When the gas-phase dissociative electron attachment e⁻ + Si(OMe)4 → Si(OMe)3 + OCH3⁻ is calculated with PBE0-D3(BJ)//ωB97X-D3(BJ) (remark: not checked against measurements), the thermochemical reaction threshold ΔE(0 K) is 3.64 eV.
We ran B2GP-PLYP-D3(BJ)//ωB97X-D3(BJ) on the gas-phase dissociative electron attachment e⁻ + SnMe2Br → SnMe2 + Br⁻ (remark: not checked against measurements) and found that its thermochemical reaction threshold ΔE(0 K) is -0.80 eV.
When the gas-phase reaction e + TiI₂ → TiI + I⁺ + 2e is calculated with B2GP-PLYP-D3(BJ)//ωB97X-D3(BJ) (remark: not checked against measurements; includes a large, rough spin-orbit shift), the thermochemical reaction threshold ΔE(0 K) is 13.98 eV.
We ran B2GP-PLYP-D3(BJ)//ωB97X-D3(BJ) on the gas-phase ion-pair formation e⁻ + TaEtCl → TaCl⁻ + C2H5⁺ + e⁻ (remark: not checked against measurements; a ground state's spin is unsure) and found that its thermochemical reaction threshold ΔE(0 K) is 10.20 eV.
We ran PBE0-D3(BJ)//ωB97X-D3(BJ) on the gas-phase reaction e + OsH₂ → OsH + H⁺ + 2e (remark: not checked against measurements) and found that its thermochemical reaction threshold ΔE(0 K) is 16.49 eV.
When the gas-phase dissociative ionization e⁻ + BH(OH) → B(OH)⁺ + H + 2 e⁻ is calculated with r2SCAN-D4//ωB97X-D3(BJ) (remark: not checked against measurements), the thermochemical reaction threshold ΔE(0 K) is 11.98 eV.
When the gas-phase dissociative electron attachment e⁻ + ZnEt(SMe) → ZnEt + SMe⁻ is calculated with PBE0-D3(BJ)//ωB97X-D3(BJ) (remark: not checked against measurements), the thermochemical reaction threshold ΔE(0 K) is 1.55 eV.
When gas-phase negative ion formation via e⁻ + MoO₂Cl₂ → MoOCl₂⁻ + O is calculated with B2GP-PLYP-D3(BJ)//ωB97X-D3(BJ) (remark: not checked against measurements), the thermochemical reaction threshold ΔE(0 K) is 4.33 eV.
We ran B2GP-PLYP-D3(BJ)//ωB97X-D3(BJ) on the gas-phase dissociative electron attachment e⁻ + GeMe3(OPh) → GeMe2(OPh) + CH3⁻ (remark: not checked against measurements) and found that its thermochemical reaction threshold ΔE(0 K) is 3.42 eV.
When the gas-phase dissociative electron attachment e⁻ + In(O)H → InH⁻ + O is calculated with r2SCAN-D4//ωB97X-D3(BJ) (remark: not checked against measurements), the thermochemical reaction threshold ΔE(0 K) is 3.13 eV.
When the gas-phase ion-pair formation e⁻ + Li(allyl) → Li⁺ + allyl⁻ + e⁻ is calculated with ωB97M-V//ωB97X-D3(BJ) (remark: not checked against measurements), the thermochemical reaction threshold ΔE(0 K) is 7.09 eV.
We ran PBE0-D3(BJ)//ωB97X-D3(BJ) on the reaction SnBrI₂(g) + e⁻ → SnBrI⁺(g) + I⁻(g) + e⁻ (remark: not checked against measurements) and found that its thermochemical reaction threshold ΔE(0 K) is 7.05 eV.
We ran CCSD(T)//ωB97X-D3(BJ) on the gas-phase dissociative ionization e⁻ + CrI2 → CrI + I⁺ + 2 e⁻ (remark: not checked against measurements; includes a large, rough spin-orbit shift) and found that its thermochemical reaction threshold ΔE(0 K) is 12.76 eV.
When the gas-phase dissociative electron attachment e⁻ + Mo(iPr)Cl5 → MoCl5⁻ + iPr is calculated with r2SCAN-D4//ωB97X-D3(BJ) (remark: not checked against measurements), the thermochemical reaction threshold ΔE(0 K) is -3.44 eV.
We ran B2GP-PLYP-D3(BJ)//ωB97X-D3(BJ) on the gas-phase dissociative ionization e⁻ + FeCp → Fe⁺ + Cp + 2 e⁻ (remark: not checked against measurements; a ground state's spin is unsure) and found that its thermochemical reaction threshold ΔE(0 K) is 10.25 eV.
When the dissociation of an isolated PF₂Cl molecule into PFCl and F⁻ upon capture of a free electron is calculated with r2SCAN-D4//ωB97X-D3(BJ) (remark: not checked against measurements), the thermochemical reaction threshold ΔE(0 K) is 1.92 eV.